Within revPBE+D3(BJ), monoclinic ordered CsO3I0.5Br0.5 in Cm, no. 8 (biaxially strained by -2% in the (001) plane) is found to have an atomic volume of 20 Å³/atom.
orthorhombic ordered Pb2ZnSe2Te0.5S0.5 in Amm2, no. 38 was studied in MACE-MPA-0 (machine-learned potential), where its E_form equals -0.4 eV per atom.